Calculated properties

UO2F2 [R-3m]
functional: HSE06+D3
formation energy: -3.42 eV per atom
lab value: formation enthalpy = -399 kcal/mol (298 K)

Cs1 Pd2 Si2 [I4/mmm, No. 139]
functional: r2SCAN+rVV10
formation energy: -0.33 eV per atom

Ca1 H1 Ni1 Si1 [P4/nmm, No. 129]
functional: r2SCAN+rVV10
formation energy: -0.59 eV per atom

Cl3 K2 Na5 O2 [I4/mmm, No. 139]
functional: r²SCAN
formation energy: -1.75 eV per atom